PbSc<sub>2</sub>Se<sub>4</sub> (Pnma), temperature: 300 by r²SCAN+rVV10 -> lattice thermal conductivity along the most conductive direction at room temperature (BTE, r2SCAN) 1.25 W m⁻¹ K⁻¹, direction-averaged phonon thermal conductivity of the isotopically pure crystal at room temperature from the Boltzmann transport equation with r2SCAN 0.80 W m⁻¹ K⁻¹, 4-phonon to total scattering rate ratio for heat-carrying modes (phonon BTE, r2SCAN, 300 K) 19 %, phonon MFP at 50% of cumulative κ<sub>L</sub> at room temperature from the Boltzmann transport equation with r2SCAN 2.0 nm
Ba<sub>4</sub>AlGe<sub>3</sub> (Pmm2) by r2SCAN meta-GGA -> crystallographic density D<sub>x</sub> 4.81 g/cm3, atomization energy per atom 3.53 eV per atom
LaB2C4 (Cc) by DFT (PBEsol) -> mean linear thermal expansion coefficient at room temperature (full QHA, PBEsol) 3.1 ppm/°C, proportion of the positive thermal expansion contribution cancelled by negative-Grüneisen phonons at room temperature in PBEsol 0.0 %
NaMgCl<sub>3</sub> (R3c) by r²SCAN+rVV10 -> net spin moment 0.00 μB per atom
YCd2 (P6/mmm) by r2SCAN meta-GGA -> formation energy per atom -0.39 eV per atom
SrGa3Si (I4mm) by DFT (PBE) -> crystallographic density D<sub>x</sub> 5.05 g/cm3, energy relative to competing phases 37 meV atom⁻¹, atomization energy per atom 3.14 eV per atom, DOS(E<sub>F</sub>) 0.24 per eV per atom
NaAlSiTe<sub>4</sub> (I-4) by HSE06 hybrid DFT -> computed band-gap energy 2.13 eV
HfAuGa (P-6m2) by r2SCAN meta-GGA -> net spin moment 0.00 μB per atom
Na<sub>2</sub>MgGeS<sub>4</sub> (Pc) by r²SCAN+rVV10 (remark: without LO-TO splitting) -> top zone-centre optical mode 429 cm⁻¹
CuSeS (Pmn2<sub>1</sub>) by r²SCAN, from the optical spectrum -> ħω_p (Drude) 4.66 eV
CsNaSe (P6<sub>3</sub>/mmc) by r²SCAN+rVV10 -> crystallographic density D<sub>x</sub> 3.74 g/cm3, energy relative to competing phases 76 meV atom⁻¹, atomization energy per atom 2.80 eV per atom
HgHCO3 (P-1) by HSE06+D3 -> formation energy per atom -1.06 eV per atom
LiBi<sub>3</sub>S<sub>5</sub> (C2/m) by r2SCAN meta-GGA -> electronic part of the relative permittivity (ε<sub>el</sub>) 11.34
CdSb<sub>2</sub>O<sub>6</sub> (P-31m) by r²SCAN+rVV10 -> mean atomic volume 12.7 Å^3/atom
NiSi4P3 (Pmm2) by r2SCAN meta-GGA -> formation energy per atom -0.21 eV per atom
MgPtAl (P4/nmm) by r²SCAN, from the optical spectrum -> ħω_p (Drude) 6.50 eV